Within vdW-DF3-opt1, Sb substituting for Bi in YSc2CBi [P2/m] (1 in 6) (remark: doubtful: it includes the strain energy of another functional's geometry) is found to have a substitutional energy of -0.49 eV.

Within GGA-PBEsol, a zirconium-for-gadolinium substitution (site 1 of 2) in cubic gadolinium oxide (sublattice concentration 1/16) is found to have a cell spin magnetic moment of 104.1 μB and a maximum spin magnetic moment on a single atom of 6.830 μB.

Within GGA-PBEsol, TiNbAlN [P-6m2] is found to have a N(E) within ~0.4 eV of E_F of 0.445 states/eV per atom.

Mg2PdAu6 [C2/m] was studied in LDA, where its N(E) within ~0.2 eV of E_F equals 0.286 states/eV per atom.